Computed values

We ran HSE06-D3//r2SCAN+rVV10 on MoCl$_5$ on the (0001) face of low-quartz SiO$_2$ bearing 9.7 geminal silanol groups per nm² (molecular adsorption, coverage 0.70 nm⁻²) (remark: the same calculation in r2SCAN+rVV10 missed its lab check) and found that its adsorption energy, negative when adsorption is favourable is -0.87 eV.

When HfI$_4$ adsorbed on hydroxylated monoclinic HfO$_2$($\bar{1}$11) with 2.3 × 10¹⁴ terminal and 2.3 × 10¹⁴ bridging OH per cm² (molecular adsorption, coverage 0.76 nm⁻²) is calculated with rev-vdW-DF2//r2SCAN+rVV10 (remark: not checked against measurements; at best metastable, as a reacted form is lower in r2SCAN+rVV10; a bond of the surface opens), the adsorption energy, negative when adsorption is favourable is -2.39 eV.